DFT results

amorphous form of AlF3, ligand transfer F* + Zn(C2H5)2 → C2H5* + ZnF(C2H5), which hands C2H5 to a top Al atom (originally bonded to 5 F), 1.39 nm² cell by r2SCAN+rVV10 (remark: one site of one small amorphous model) → new carbon–aluminum bond length in the product 1.93 Å